HfCo$_{2}$NiSi$_{5}$ [#156], +0.8% [0001] uniaxial strain by r²SCAN => density of states within about 0.2 eV of the Fermi level 0.350 states/eV per atom, energy relative to the unstrained cell 0.468 meV/atom, uniaxial stress, positive in tension 1.452 GPa
RuRe3 [P21/m] by WC => density of states within about 0.2 eV of the Fermi level 0.882 states/eV per atom
Fe$_{4}$Ag$_{3}$Pt$_{2}$ [#44], same cell size and shape as Fe$_{4}$Ni$_{3}$Pt$_{2}$ by r²SCAN => density of states within about 0.2 eV of the Fermi level 0.526 states/eV per atom, spin polarisation near the Fermi level -51.72 %, largest spin moment on one atom 2.944 μB
La$_{2}$P [#139], -2.25% equibiaxial strain in (001) by LDA => density of states within about 0.2 eV of the Fermi level 1.134 states/eV per atom, energy relative to the unstrained cell 11.95 meV/atom, mean in-plane stress, positive in tension -3.443 GPa